compound	system	functional	remark	result
amorphous InGaZnO$_4$	O atom (bonded to 1 Ga and 2 Zn; to 1 Ga and 3 Zn without the defect; 2.83 Å from the defect) at interstitial H (charge -1; as H on metal; nearest metals Ga at 1.6 Å, Zn at 1.8 Å, Zn at 2.9 Å, Ga at 3.1 Å and Zn at 3.5 Å)	r²SCAN	not checked against measurements; a learned potential made the glass; usually not the lowest form at this charge; includes a lasting rearrangement of the glass; without the cell's charged background, about 0.2 eV higher per unit of positive charge; with the core hole its sign may differ	O 1s BE shift (initial state only) vs. mean O BE of the defect-free film -0.34 eV; initial-state O 1s core-level binding energy shift relative to the same atom in the defect-free structure -0.52 eV
OH-terminated amorphous SiO$_2$ (4.1 OH nm⁻²)	reaction O-H* + HfCp(NMe2)3 → O-Hf(C5H5)(NMe2)2* + HNMe2 (HfCp(NMe2)3 = (cyclopentadienyl)tris(dimethylamido)hafnium) at a full inhibitor layer of 2,2,6,6-tetramethyl-3,5-heptanedione (enol) (bound by Hthd + OH* → C11H19O2* + H2O; 1.4 per nm²), less one molecule per cell,, 1.45 nm² supercell	HSE06-D3(BJ)//r2SCAN+rVV10	not checked against measurements; from a constrained structure, not a true saddle; one patch of a glass that a learned potential made; the slab has a lower form	apparent activation energy relative to the separated reactants -1.07 eV; shift of the transition-state energy by the inhibitor, inhibited less uninhibited surface, each at its best site 0.60 eV
uncovered TiN(100) compared with amorphous SiO$_2$ having an OH density of 4.1 nm⁻²	initial uptake of (1-ethyl-1,4-cyclohexadiene)(ethylbenzene)ruthenium after the inhibitor acetic acid (100 Pa; a full layer wherever it stays), under 10 Pa of precursor	transition-state theory on rev-vdW-DF2//r2SCAN+rVV10 (no better than guessing on published processes)	this method missed its lab check on sticking probabilities; first steps on ideal surfaces, not a film's selectivity; one patch of a glass that a learned potential made; the reference surface relaxed to a lower form; the slab has a lower form; this approach missed its lab check on selectivity; uptake on SiO2 is rough; uptake on TiN(100) may be too low	log₁₀ of the uptake selectivity ratio, TiN(100) over SiO$_2$, at 150 °C -36.4
gas-phase dissociation C6H5Br → C6H4Br (SMILES Brc1[c]cccc1) + H	parent molecule: bromobenzene	PBE0-D3(BJ)//ωB97X-D3(BJ)	not checked against measurements	dissociation energy at 0 K 4.71 eV